crystal	space group	system	method	remark	result
trigonal MgZn3SSe3	P3m1, trigonal	-	r2SCAN	-	volume 22.8 Å^3/atom
monoclinic Rb2ZrCl4Br2	C2/m, monoclinic	(010) slab, 10.9 Å thin film	r²SCAN+SOC	-	E_vac − E_CBM 3.65 eV
hexagonal MgPdGa	P-6m2, hexagonal	Ga_Pd^{0}, 36-atom simulation cell, with respect to the elemental phases	r²SCAN+SOC	doubtful	defect formation enthalpy ΔH_f 1.27 eV
Ge5Si5C2	P1	neutral Ge vacancy (site 2 of 5), 48-atom cell	PBEsol	-	D(E) averaged from about 0.4 eV below to about 0.4 eV above E_F 0.186 states/eV per atom
orthorhombic Cu9Al2In	Immm, orthorhombic	-	LDA	doubtful: it includes the strain energy of another functional's geometry	enthalpy of formation -0.12 eV per atom
tetragonal TaNbCu3Al3	P4mm, tetragonal	-	HSE06	-	D(E) averaged from about 0.4 eV below to about 0.4 eV above E_F 0.399 states/eV per atom
monoclinic PdPtSi2S6	Cm, monoclinic	-	r2SCAN	doubtful: it includes the strain energy of another functional's geometry	alloy formation enthalpy from the C2/m parent compounds PdSiS3 and PtSiS3 -0.917 meV per atom
orthorhombic MgLa2O4	Cmce, orthorhombic	(110) slab, 10.0 Å thin film	r2SCAN	-	VBM depth below vacuum 4.84 eV
AgCu3Al2	P3m1	(11-20) surface, 6.9 Å film	HSE06	-	calculated band gap 0.00 eV
rhombohedral Ir4Rh	R-3m, rhombohedral	(10-11) slab, 9.3 Å thin film	PBEsol	-	γ_surf 3.22 J m-2
orthorhombic SrSiO3	Pna21, orthorhombic	(010) slab, 16.9 Å thin film	r2SCAN	-	VBM depth below vacuum 5.68 eV
orthorhombic CdHg2Se2Te	Cmc21, orthorhombic	(100) slab, 6.6 Å thin film	r2SCAN	-	γ_surf 0.16 J m-2